{"formula": "Rb2InBiCl6", "sg": "R3", "xc": "DFT-PBEsol", "total (electronic + ionic) dielectric constant": 15.6}
{"formula": "Ba3SnS4", "sg": "Pmm2", "case": "at 6 GPa", "xc": "DFT (r2SCAN)", "total (electronic + ionic) dielectric constant": 15.6}
{"formula": "NaGeP", "sg": "P63mc", "xc": "DFT-PBEsol", "total (electronic + ionic) dielectric constant": 15.3}
{"formula": "Ba2MgB2O6", "sg": "R-3m, No. 166", "xc": "DFT-PBEsol", "total (electronic + ionic) dielectric constant": 12.2}